We ran HSE on WC-type tantalum monocarbide in P-6m2 (+2.25% [11-20]/[1-100] shear strain) and found that its D(E) averaged from about 0.2 eV below to about 0.2 eV above E<sub>F</sub> is 0.659 states/eV per atom, its Fermi-surface average of v<sub>F</sub> is 4.433 10⁵ m/s, its strain energy is 3.561 meV atom⁻¹ and its stress in shear is 4.383 GPa.
When TiS2 in P42/mnm (at 6 GPa) is calculated with HISS (remark: doubtful), the calculated lowest direct band-gap energy E<sub>dir</sub> is 0.534 eV.
When trichloroborane in P6<sub>3</sub>/m is calculated with PBEsol+D3, the calculated lowest direct band-gap energy E<sub>dir</sub> is 4.514 eV.
We ran GGA-PBEsol on vacancy-ordered double perovskite rubidium hexachlorostannate ([001] axis strained uniaxially by +1%) and found that its static relative permittivity is 7.9.
When MgScPdCu in F-43m is calculated with MACE-MPA-0 (machine-learned potential) (remark: without LO-TO splitting), the maximum zone-center phonon frequency (no LO-TO splitting) is 227 cm-1.
When Pb<sub>2</sub>HfTiO<sub>6</sub> in Imm2 (at a pressure of 4 GPa) is calculated with GGA-PBEsol, the volume per atom is 13.6 Å^3/atom.
When C<sub>4</sub>O<sub>6</sub> in P2<sub>1</sub>/c is calculated with rVV10, the average O-site bond length (first coordination sphere) is 1.352 Å.
We ran GGA-PBEsol on KAuCdS<sub>2</sub> in P2/c and found that its bulk elastic modulus is 24 GPa.
When TiVRhGa in F-43m is calculated with PBEsol+DMFT, the maximum dynamically screened moment of a d shell in the paramagnetic state is 2.573 μB and the largest instantaneous d-shell magnetic moment is 2.921 μB.
When Sc<sub>2</sub>AlN<sub>3</sub> in C2/m is calculated with r²SCAN, the volume per atom is 10.4 Å^3/atom.
When B2 ScPt in Pm-3m is calculated with GGA-PBEsol, the bulk elastic modulus is 153 GPa.
We ran HSE on NbNi<sub>6</sub>Ga in P-6m2 and found that its calculated energy band gap is 0.00 eV.
We ran GGA-PBEsol on Mg<sub>2</sub>Zn<sub>3</sub>HgO<sub>6</sub> in C2 (remark: doubtful: the cell and its end members may not have kept one structure) and found that its E<sub>mix</sub> (ref. Mg<sub>5</sub>HgO<sub>6</sub> and Zn<sub>5</sub>HgO<sub>6</sub>, both C2/m) is -4.325 meV atom⁻¹.
We ran HSE on CsIrSe2 in P-3m1 (at the lattice parameters of CsIrS2) (remark: without LO-TO splitting) and found that its maximum zone-center phonon frequency (no LO-TO splitting) is 256 cm-1.
We ran GGA-PBEsol on CdHgTe<sub>2</sub> in P3m1 (remark: without LO-TO splitting) and found that its maximum zone-center phonon frequency (no LO-TO splitting) is 143 cm-1.
When Sc<sub>2</sub>CF<sub>2</sub> in P-3m1 is calculated with GGA-PBEsol, the volume per atom is 12.7 Å^3/atom.